First-principles data

Formula	Symmetry	Case	Theory	Remark	Result
Cd₂Zn₃S₃Se₂	No. 44	-	HSE06 hybrid DFT	-	a-axis lattice constant 4.020 Å; unit-cell edge length b 4.037 Å; c-axis lattice parameter 28.77 Å; density ρ 4.802 g cm⁻³; average nearest-neighbor distance 2.437 Å; shortest interatomic distance 2.379 Å
ScCu₂Zn₁₀	No. 2	-	r2SCAN meta-GGA	-	a-axis lattice constant 4.948 Å; unit-cell edge length b 6.585 Å; c-axis lattice parameter 6.606 Å
Ga₆NP₂As₃	No. 5	neutral As vacancy (site 3 of 3), 36-atom cell, from the pure elements	r2SCAN meta-GGA	-	E_form 3.14 eV
Zn₂Cd₂S₃Se	No. 25	-	WC	-	E_form -0.68 eV/atom
monazite-type CaSeO₄	-	N-for-O substitution (site 4 of 4), 1 in 16	r2SCAN+D3(BJ)	-	computed energy separation between the highest filled and lowest empty states 1.620 eV
CuAlF₆	No. 148	(112̄0) surface plane, 4.8 Å film	LDA+U	-	conduction band minimum below the vacuum level 9.34 eV
Al₂SiTe	No. 122	Ge-for-Al substitution, 1 in 16	DFT (PBEsol)	doubtful	net spin magnetic moment per cell 0.330 Bohr magnetons; largest local magnetic moment (spin contribution) 0.054 Bohr magnetons
Ga₄P₃As	No. 36	Ge-for-As substitution, 1 in 4	MACE-MPA-0+D3(BJ) (machine-learned potential)	-	substitution energy 0.97 eV